DFT results

crystal & case & method & remark & result \\
\hline
isolated slab with 4 metal-atom layers built from bulk ferroelectric Pca21 Hf0.5Zr0.5O2 in the (101) orientation & polar axis along c, alternating Hf and Zr planes, 1 OH⁻ adsorbed on the positive surface and 1 H⁺ on the negative surface per 37 Å² cell & r²SCAN+rVV10 & not checked against measurements & ⟨d_M–O⟩ for μ_2-O at the negative polar surface 1.98 Å; mean atoms-in-molecules (AIM) charge per O atom bonded to 2 cations at the negative (P−) polar face -1.25 e; ⟨d_M–O⟩ for μ_3-O at the negative polar surface 2.14 Å; mean atoms-in-molecules (AIM) charge per O atom bonded to 3 cations at the negative (P−) polar face -1.32 e; average cation–OH bond length for 2-fold coordinated OH on the negative polar surface 2.22 Å; mean q_Bader of OH bound to 2 cations (P− surface) -0.71 e \\
wurtzite AlN with Ca on 4.17% of the cation sites and O on 4.17% of the anion sites & stress-free, one quasi-random Al46Ca2N46O2 cell & LDA & not checked against measurements & lattice parameter a 3.114 Å; unit-cell dimension along the c axis 4.958 Å \\
wet-etch step in which aqueous F⁻ breaks the Si-Ge bond of the SiGe cluster model SiF3-GeH3 & with 3 extra explicit water molecules and 1 M etchant, via an associative route & DLPNO-CCSD(T)/CBS//B3LYP-D4 plus ωB97M-V/SMD solvation & this method missed its lab check; ωB97M-V's barriers for Ge and SiGe are far above those from measured etch rates & free energy of activation ΔG_act (25 °C, max. rise from reactants or any prior minimum) 51.5 kJ mol⁻¹; log10 of the Eyring rate constant per bond (s⁻¹) at 25 °C and 1 M etchant 3.8 \\
the reaction CH2NH* → CHNH* + H* on Ni/Si-terminated NiSi(010) (axes b < a < c) & - & rev-vdW-DF2 & - & C-H separation at the saddle point for the dissociating bond 1.75 Å; ν‡ (magnitude of the imaginary frequency, fixed slab) 850 cm-1; Q_ads^TS (Bader, net) -1.37 e; zero-point vibrational energy correction to the forward reaction barrier -0.17 eV \\